Pd6MnNb [P4/mmm]
functional: PBEsol
softest optical mode frequency at q = 0 (negative if unstable): 89.61 cm⁻¹

HgAgLiSiTe4 [Pc]
functional: PBEsol
directionally averaged hole effective mass (harmonic mean): 0.277 m₀

Au5CaSi2 [Immm], -1% uniaxial strain along [010]
functional: HSE06
density of electronic states g(E) within roughly 0.2 eV on either side of the Fermi level: 0.254 states/eV per atom

CuCo3O [Pm-3m]
functional: BEEF-vdW
density of electronic states g(E) within roughly 0.2 eV on either side of the Fermi level: 1.342 states/eV per atom
spin polarisation in the vicinity of the Fermi level: -89.81 %
G_Hill: 71.61 GPa
Young's modulus (Voigt–Reuss–Hill average): 188.1 GPa
single-crystal elastic constant C11: 295.6 GPa
single-crystal elastic constant C12: 103.9 GPa

silver indium selenide [P42/m], +1% uniaxial strain along [100], other dimensions held
functional: r2SCAN
strain energy: 0.075 meV per atom
uniaxial tensile stress (negative in compression): 0.106 GPa

Ca2Au10AlGa [P-4m2]
functional: LDA+SOC
calculated energy band gap: 0.00 eV

C36H30Te6 [P-1]
functional: LDA
remark: doubtful: it includes the strain energy of another functional's geometry
heat of formation: 0.13 eV atom⁻¹

Fe2CoMgB [P4/mmm]
functional: r2SCAN
magnetic moment per atom: 1.17 μB per atom

AlMo4GeC2 [P-6m2], -1.2% biaxial strain in the (10-10) plane
functional: HSE06
density of electronic states g(E) within roughly 0.2 eV on either side of the Fermi level: 0.434 states/eV per atom
strain energy: 4.974 meV per atom
average in-plane stress (σxx + σyy)/2 (tensile > 0): -5.251 GPa

Ag2CuIn2 [I4/mmm]
functional: SevenNet-0 (machine-learned potential)
remark: doubtful: the cell is unstable against strain in DFT
single-crystal elastic constant C11: 63.09 GPa
single-crystal elastic constant C12: 68.93 GPa
single-crystal elastic constant C13: 58.21 GPa
single-crystal elastic constant C33: 67.35 GPa
single-crystal elastic constant C44: -10.41 GPa

ZnHgBe2TeSe3 [Cm], -0.8% biaxial strain in the (001) plane
functional: r2SCAN
maximum first-shell Be–neighbour separation r_max: 2.517 angstrom
strain perpendicular to the (001) plane: 0.702 %

CdSnSSe [P2/m], -2.4% biaxial strain in the (001) plane, other dimensions held
functional: r2SCAN
calculated energy band gap: 0.00 eV